Compound	Space group	System	Method	d_max from Si to its first coordination shell [angstrom]	Average transverse strain [%]
ordered Sn0.25Si0.75O2	Pmm2, No. 25	-2% uniaxial strain along [001]	PBE	1.972	0.737